Calculated properties

We ran DFT-r2SCAN on InAg<sub>6</sub>Sb [P-6m2, no. 187] and found that its calculated band gap with spin-orbit coupling is 0.00 eV.
We ran DFT-r2SCAN on ZrTiSbAs [P63mc] and found that its calculated band gap with spin-orbit coupling is 0.00 eV.